Simulation summary

compound & case & functional & result \\
\hline
[TiO(H3SiO4)2(OH)2]²⁻ in aqueous solution & distorted square pyramidal, singlet, ligand bound by 2 O, protonated at O ×6; ligand, in any protonation state: silicate & ωB97M-V/SMD//B3LYP-D4 with no outer waters & intrinsic atomic orbital charge on Ti 1.41 e; mean intrinsic atomic orbital charge per H3SiO4 ligand -0.75 e; mean intrinsic atomic orbital charge per hydroxide ligand -0.54 e; intrinsic atomic orbital charge on the oxo ligand -0.83 e; intrinsic atomic orbital charge on the most positive H 0.419 e \\
aqueous [Ti(NO3)(H2O)5]²⁺ & pentagonal bipyramidal, doublet, ligand bound by 2 O; ligand, in any protonation state: nitrate & ωB97M-V/SMD//B3LYP-D4 with no outer waters & intrinsic atomic orbital charge on Ti 1.47 e; intrinsic atomic orbital charge on the NO3 ligand -0.57 e; mean intrinsic atomic orbital charge per water ligand 0.22 e; intrinsic atomic orbital charge on the most positive H 0.450 e; spin population on Ti 0.99 \\